{"compound": "Hf6CN5", "space_group": "R-3, #148", "system": "phosphorus dopant on a nitrogen site (site 1 of 3), substituted fraction x = 1/20", "method": "hybrid DFT (HSE06)", "density of states within about 0.4 eV of the Fermi level [states/eV per atom]": 0.170}
{"compound": "SrPd2Bi2", "space_group": "P-1, #2", "system": "neutral strontium vacancy defect, vs. pure elements, 30 atoms/cell", "method": "DFT (r2SCAN)", "formation energy [eV]": 3.39}
{"compound": "WPt3Cu2(110) surface", "space_group": "P4/mmm, #123", "system": "d_slab = 5.9 Å", "method": "DFT (r2SCAN)", "work function [eV]": 5.10}
{"compound": "Ca3CoIn3Sn2", "space_group": "P-62m, #189", "system": "magnesium dopant on a tin site, substituted fraction x = 1/6", "method": "DFT (PBEsol)", "density of states within about 0.4 eV of the Fermi level [states/eV per atom]": 0.571}